DFT results

ZnAl2O4 spinel in Fd-3m was studied in DFT-HSE06, where its complexity factor of the electrons in HSE06 equals 1, its electron mass in HSE06, in the lightest direction equals 0.38 mₑ, its electron mass in HSE06, in the heaviest direction equals 0.38 mₑ, its assured complexity factor of the electrons in HSE06 equals 1, its assured density-of-states mass of the electrons in HSE06 equals 0.37 mₑ and its least vertical distance from the electrons' band to the next, near its edge, in HSE06, up to 5 eV equals 3.40 eV. Hf₃Fe₈Al in R3m, No. 160 was studied in DFT-r2SCAN, where its density equals 9.99 g/cm³, its energy above competing phases equals 18 meV/atom, its cohesive energy equals 5.23 eV/atom and its states at Fermi level equals 0.41 per eV per atom. Within DFT-r2SCAN, the (111) surface of MgInGaO4 in P4122 (remark: may be polar) is found to have a surface energy of 1.62 J/m2. V₅Al₂C₃ in R3̄m, No. 166 was studied in DFT-r2SCAN, where its formation energy equals -0.60 eV/atom.